- an As dangling bond (backed by one As, one Ga and one In) near the interface of Al2O3 on As-terminated In0.5Ga0.5As(001), 1.4 Å into the In0.5Ga0.5As from interface 2, the lower As-terminated (001) face of In0.5Ga0.5As against Al2O3, total charge 0, reaction: among the atoms of As• + H2S, a step that forms As-S: LC-ωPBE (remark: one path at one site in one model; a more direct path may be much lower; the start was held apart, and is no minimum; a doubtful saddle; no saddle lies above both ends; not checked against measurements) E_a (forward) 0.00 eV
- Ru2Al3 [I4/mmm], free-standing (101) nanofilm (thickness 1.26 nm), 21-atomic-layer slab with two Al-terminated surfaces, each cleaved 0.58 Å above the underlying Al layer: PBEsol on rescaled r²SCAN geometries (remark: not checked against measurements) energy per atom relative to the bulk crystal at 0 K (excess atoms referenced to Al metal) 0.249 eV atom⁻¹, 0 K surface excess energy per nominal area with a metallic Al reservoir for off-stoichiometric atoms 1.87 J/m2
- amorphous In-Ga oxide (In:Ga = 1:1), In atom (bonded to 6 O; 2.24 Å from the defect) at an O vacancy (charge +2; the missing O was bonded to 1 In and 2 Ga; nearest metals In at 2.2 Å, Ga at 2.4 Å, Ga at 2.8 Å, In at 2.9 Å and In at 3.4 Å): LAK on r²SCAN geometries (remark: such values missed their lab check, which had only other elements; a learned potential made the glass; includes a lasting rearrangement of the glass) ¹¹⁵In C_Q 216 MHz
- a-InZnO (In:Zn = 1:1), O atom (neighbours Zn at 1.93 Å (which has 4 O), In at 2.06 Å (5 O), In at 2.19 Å (6 O), In at 2.52 Å (5 O)), defect-free, quenched sample 6, rearranged to a lower-energy structure, broadened by 1 eV, energy axis aligned to the experimental ZnO peak: LAK with a full core hole on r²SCAN geometries (remark: not checked against measurements; a learned potential made the glass) O K-edge XAS peak cross-section (1st of 4 peaks) 0.75 Mb, O K-edge absorption cross section at the 2nd of 4 peaks 0.82 Mb, O K-edge absorption cross section at the 3rd of 4 peaks 0.59 Mb, O K-edge XAS peak cross-section (peak 4 of 4) 0.35 Mb
- Ge(110) covered by 1 ML H (one per top Ge atom), etch step (*Ge)(*GeH)GeI2 + I2(g) → (*Ge)GeI3 + *GeHI (I2 breaking the Ge-Ge chain bond; once the site has reacted with 1 HI), 1.36 nm² surface cell: HSE06-D3(BJ)//r²SCAN+rVV10 (remark: not checked against measurements; other bonds change too) E(product) − E(separated reactants) -1.48 eV
- Ni(Me-amd) adsorbed on Al-terminated NiAl(100), Me-amd: N,N'-dimethylacetamidinate: RPBE//rev-vdW-DF2 (remark: the same calculation in rev-vdW-DF2 missed its lab check) formation energy relative to Ni(s), CH4(g), NH3(g) and H2(g) 3.74 eV
- amorphous phase of La2Si2O7, reaction Si-O + NH3 → Si-NH2 + H-O of one molecule with one Si-O bond, lowest of all such bonds tested: rev-vdW-DF2 on r²SCAN+rVV10 geometries (remark: the same calculation in r2SCAN+rVV10 missed its lab check on reaction energies; a learned potential made the glass; the search is unsure in glasses with a metal) reaction energy ΔE referenced to the isolated molecule and the bare glass, negative if favorable -0.13 eV
- wurtzite AlN, vanadium dopant on an aluminum site, charge -1, spin 3/2, about C1 symmetry, nucleus: V with 4 N at 2.06 to 2.11 Å, part of the defect and with the most spin: HSE06 (remark: transition-metal guests' couplings missed their lab check; the orbital term is left out, and may be large) principal ⁵¹V hyperfine coupling constant of smallest magnitude -67.0 MHz, ⁵¹V principal hyperfine parameter A_ii of intermediate magnitude -89.3 MHz, principal ⁵¹V hyperfine coupling constant of largest magnitude -107 MHz, core-polarization contribution to the isotropic ⁵¹V hyperfine coupling constant -204 MHz
- alpha-quartz SiO2 [P3_221], lithium–sulfur complex (Li_i–S_O), M_tot = 1 μ_B at q = 0, M_tot = 0 μ_B at q = -1: r2SCAN (remark: one charge is never the lowest (negative U); such energies were too low in their lab check) vertical emission energy for radiative capture of an electron by the defect in charge state 0 0.22 eV, vertical photoionisation energy for electron release from charge state -1 4.01 eV, vertical optical emission energy, defect to valence band, charge -1 before capture 2.60 eV, vertical optical ionization energy, hole to the valence band, initial charge state 0 6.39 eV
- corundum (Al2O3), tellurium dopant on an oxygen site, M_tot = 1 μ_B at q = +1, M_tot = 0 μ_B at q = 0: DD-r²SCAN (remark: such values missed their lab check) E_rel (q = +1, from the q = 0 geometry) 1.36 eV, dimensionless Huang–Rhys coupling constant S for the defect relaxing in charge state +1 from its charge 0 geometry 30, 1D effective phonon energy ħΩ, charge +1, +1/0 CCD 36 meV, E_rel (q = 0, from the q = +1 geometry) 1.49 eV, dimensionless Huang–Rhys coupling constant S for the defect relaxing in charge state 0 from its charge +1 geometry 34, 1D effective phonon energy ħΩ, charge 0, +1/0 CCD 35 meV
- unsupported 8-cation-layer slab model of the (01-12) surface of α-Al2O3 (corundum, R-3c), subsurface-doped with 1 Y for Al per 97 Å² cell (second cation layer), 2×2, clean, cell for indices 4.8 × 4.8 × 13.0 Å: r²SCAN+rVV10 (remark: not checked against measurements) mean change on doping in the bond vectors of cation layer 7, counted from the face near the dopants 0.00 angstrom, mean change on doping in the bond vectors of cation layer 8, counted from the face near the dopants 0.00 angstrom
- amorphous InGaZnO4 cooled from the melt at 3 K/ps, O atom (bonded to 1 In and 2 Ga; 3.00 Å from the defect) at an O vacancy holding one H (charge -1; as H on metal; the missing O was bonded to 1 In, 1 Ga and 1 Zn; nearest metals Ga at 1.6 Å, In at 1.9 Å, Zn at 1.9 Å, Ga at 3.2 Å and In at 3.5 Å): HSE06 on r²SCAN geometries (remark: such values missed their lab check; a learned potential made the glass; metals trap two of the electrons, and in HSE06 such forms are almost never as stable as charge +1; includes a lasting rearrangement of the glass) oxygen-17 quadrupolar coupling C_Q 5.60 MHz
- rutile TiO2 [P4_2/mnm], palladium dopant on a titanium site, charge +1, spin 1/2, about C1 symmetry, nucleus: Ti with 6 O at 1.80 to 2.16 Å, 2.16 Å from the atom with the most spin: DD-PBE0 on HSE06 geometries (remark: hardly checked against measurements for such a metal; a lower, rearranged state exists) isotropic hyperfine parameter a for ⁴⁷Ti 2.21 MHz, axial component of the ⁴⁷Ti hyperfine tensor, (A∥ − a_iso)/2 -0.15 MHz
- gaseous TiF(NH3), name: amminefluorotitanium: binary-encounter-Bethe (BEB) theory on G0W0 levels//ωB97X-D3(BJ) (remark: not checked against measurements; a ground state's spin is unsure) 50 eV total electron ionisation (EI) cross-section 9.52 Å², 70 eV total electron ionisation (EI) cross-section 10.1 Å², 100 eV total electron ionisation (EI) cross-section 9.92 Å², 200 eV total electron ionisation (EI) cross-section 8.20 Å², 500 eV total electron ionisation (EI) cross-section 5.03 Å², 1000 eV total electron ionisation (EI) cross-section 3.10 Å²
- (Al, Ta) co-doped monoclinic ZrO2 (P21/c) with 6.25% Al and 6.25% Ta on the cation sites, epitaxially strained to the (001) plane of the polar phase at 0% biaxial strain, in its own lowest-energy orientation, single Zr28Al2Ta2O64 SQS: PBEsol (remark: not checked against measurements) energy difference from the polar Pca2_1 film, E − E_film(Pca2_1) -37.1 meV per formula unit
- the aqueous cleavage of the Sn-O bond of SnF3-OSn(OH)3 (a cluster model of SnO2) by acid hydrolysis with H3O⁺, 3 further explicit waters, etchant at 1 mol/L, hydrolysis: ωB97M-V/C-PCM//B3LYP-D4 (remark: this method missed its lab check; the change with temperature is unreliable; the metal has fewer neighbors than in many solids, so may react far more easily than its film; the metal may hold too few waters; ωB97M-V's barriers on metals are below measured ones; forms with a further bridge, which can be much lower, were left out) lg(k/s⁻¹) per bond from Eyring theory at 80 °C and c(etchant) = 1 mol/L 2.0, lg(k/s⁻¹) per bond from Eyring theory at 160 °C and c(etchant) = 1 mol/L 4.0
- solid PdCl2 [Pnnm], etch reaction PdCl2(s) + DME(g) → PdCl2(DME)(g) (DME = 1,2-dimethoxyethane): RPBE//r²SCAN+rVV10 (remark: only r2SCAN+rVV10 has a lab check's verdict) overall reaction energy per removed atom 0.39 eV
- AlCp adsorbed on Al/Cu-terminated η2-CuAl(001) (axes b < c < a): RPBE//rev-vdW-DF2 (remark: the same calculation in rev-vdW-DF2 missed its lab check on binding energies) harmonic Gibbs free energy of adsorption at 10 Pa and 200 °C 0.35 eV, harmonic Gibbs free energy of adsorption at 10 Pa and 300 °C 0.58 eV, harmonic Gibbs free energy of adsorption at 10 Pa and 400 °C 0.81 eV
- non-crystalline HfO2 on top of a single WSe2 monolayer, O dangling bond (backed by one Hf) (charge +1; 0.3 Å into the amorphous HfO2 from the interface; nearest its centre are O at 0.0 Å, Se at 1.7 Å and Hf at 2.1 Å) in a stack: PBEsol on HSE06+D3(BJ) geometries (remark: atoms' shifts narrowly missed their lab check; one small model of the interface; includes a wider rearrangement of the stack; atoms move off their sites) defect-induced Se 3d core-level binding-energy shift without final-state effects, for an individual atom 3.4 Å from the defect centre 0.27 eV, defect-induced Se 3d core-level binding-energy shift without final-state effects, for an individual atom 3.5 Å from the defect centre 0.27 eV, defect-induced Se 3d core-level binding-energy shift without final-state effects, for an individual atom 3.7 Å from the defect centre 0.28 eV, defect-induced W 4f core-level binding-energy shift without final-state effects, for an individual atom 3.7 Å from the defect centre 0.28 eV, defect-induced O 1s core-level binding-energy shift without final-state effects, for an individual atom 3.7 Å from the defect centre 0.01 eV, defect-induced W 4f core-level binding-energy shift without final-state effects, for an individual atom 3.9 Å from the defect centre 0.34 eV
- amorphous oxide with a metal composition of In:Ga:Zn = 2:3:1, O atom (bonded to 2 In, 1 Ga and 1 Zn at 1.93 to 2.19 Å), undefected host, quenched structure no. 3: HSE06 on r²SCAN geometries (remark: such values missed their lab check; a learned potential made the glass) oxygen-17 quadrupolar coupling C_Q -2.60 MHz
- SiH3 adsorbed on the Si-terminated TaSi2(10-12) surface pre-covered by 7.9 Br nm⁻², surface cell area 1.53 nm²: RPBE//rev-vdW-DF2 (remark: the same calculation in rev-vdW-DF2 missed its lab check on clean surfaces; the surface itself rearranges; an adsorbed state may be short-lived; the layer has a lower arrangement that the search missed; may include a further rebuilding of the surface) energy of formation from SiH4(g) and H2(g) 1.34 eV, change in adsorbate binding energy from the clean surface (positive = weakened, negative = strengthened) 1.71 eV
- 0.5 ML O(3-fold hollow)/Mo(110)-(2×1), surface O atom (bonded to H and 2 Mo; donating an H bond to O; 0.5 Å above the adsorbate-free surface's top heavy atom) beside reacted 2,2,6,6-tetramethyl-3,5-heptanedione (enol) (split into C11H19O2 (on Mo) and H (on O)), areal coverage of 0.55 per square nanometer: PBEsol ΔSCF on r²SCAN+rVV10 geometries (remark: its lab check passed, but had no case like this; other products may be lower) O 1s binding energy (referenced to the Fermi level, calibrated to one measured line) 531.42 eV
- amorphous oxide with a metal composition of In:Ga:Zn = 1:3:6, In atom (bonded to 5 O at 2.07 to 2.34 Å), undefected host, quenched structure no. 7: HSE06 on r²SCAN geometries (remark: such values missed their lab check, which had only other elements; a learned potential made the glass) ¹¹⁵In C_Q 231 MHz
- ZrSiO4 [I41/amd], vacancy of Si, charge 0, spin 1, about C1 symmetry, nucleus: Zr with 8 O at 2.03 to 2.46 Å, 3.39 Å from the atom with the most spin: PBEsol on HSE06 geometries (remark: a lower, rearranged state exists; the state is in doubt; the isotropic part lacks core polarization) ⁹¹Zr anisotropic hyperfine coupling constant b (A∥ = a + 2b) -1.69 MHz
- bare zinc-blende ZnS(110), etch step HCl(g) → Cl (on 1 Zn) + H (on 1 S), with the surface's Zn-S parted (HCl splitting its H-Cl bond, starting over Zn and S), 1.22 nm² surface cell: RPBE//r²SCAN+rVV10 (remark: not checked against measurements; a lower path may exist) E_a (from the adsorbed state) 0.58 eV, energy of the transition state with respect to the infinitely separated reactants 0.50 eV, reverse activation energy 0.28 eV
- gaseous BBr(OCH3)2: ωB97X-D3(BJ) molecular dipole moment 2.64 D
- a-InZnO (In:Zn = 1:2), O atom (bonded to 3 In and 1 Zn; to 2 In and 1 Zn without the defect; 2.81 Å from the defect) at an O vacancy (charge +2; the missing O was bonded to 2 In and 1 Zn; nearest metals In at 2.1 Å, Zn at 2.2 Å, In at 2.3 Å, Zn at 2.6 Å and Zn at 3.2 Å): LAK on r²SCAN geometries (remark: such values missed their lab check; a learned potential made the glass) oxygen-17 quadrupolar coupling C_Q -2.48 MHz
- 3C-SiC, copper dopant on a silicon site, M_tot = 2 μ_B at q = +1, M_tot = 3 μ_B at q = 0: HSE06 (remark: the spin is unsure) (1+/0) level relative to the valence band maximum 0.17 eV, (1+/0) level's depth below the conduction band minimum 2.06 eV
- a-InZnO (In:Zn = 1:5), O atom (neighbours Zn at 1.95 Å (which has 4 O), Zn at 1.96 Å (4 O), Zn at 2.06 Å (4 O), Zn at 2.10 Å (4 O)), sample 2, generated by quenching, no defect introduced, smeared by 1 eV, energy axis anchored to the peak position measured for ZnO: LAK with a full core hole on r²SCAN geometries (remark: not checked against measurements; a learned potential made the glass) O K-edge XAS peak cross-section (1st of 4 peaks) 1.13 Mb, O K-edge absorption cross section at the 2nd of 4 peaks 1.00 Mb, O K-edge absorption cross section at the 3rd of 4 peaks 0.41 Mb, O K-edge XAS peak cross-section (peak 4 of 4) 0.41 Mb
- Ga2O3 (amorphous), Ga atom (bonded to 5 O; 2.87 Å from the defect) at interstitial H (charge -1; as H on metal; nearest metals Ga at 1.6 Å, Ga at 2.0 Å, Ga at 2.7 Å, Ga at 2.9 Å and Ga at 2.9 Å): LAK on r²SCAN geometries (remark: such values missed their lab check; a learned potential made the glass; usually not the lowest form at this charge) ⁷¹Ga quadrupolar coupling constant C_Q 17.0 MHz
- monoclinic HfO2 [P2_1/c], vacancy–magnesium complex (Va_O–Mg_Hf), on O bonded to 3 Hf at 2.08 Å on average, magnetization 1 μB per cell at charge -1 and 0 μB per cell at charge -2, not the lowest-energy form at charge -2: HISS (remark: such values missed their lab check) E_rel (q = -1, from the q = -2 geometry) 1.11 eV, dimensionless Huang–Rhys coupling constant S for the defect relaxing in charge state -1 from its charge -2 geometry 32, 1D effective phonon energy ħΩ, charge -1, -1/-2 CCD 29 meV, E_rel (q = -2, from the q = -1 geometry) 1.00 eV, dimensionless Huang–Rhys coupling constant S for the defect relaxing in charge state -2 from its charge -1 geometry 30, 1D effective phonon energy ħΩ, charge -2, -1/-2 CCD 27 meV
- reaction [MoO2(C2O4)2]²⁻ + C2H2O4 ⇌ [MoO2(C2HO4)2(C2O4)]²⁻ in aqueous solution, ligand, in any protonation state: oxalate: r²SCAN-D4/SMD//B3LYP-D4 with 12 explicit outer waters (remark: not checked against measurements, and ωB97M-V/SMD's mean absolute error on binding constants is 2.5 log units) log K_eq at 25 °C -6.0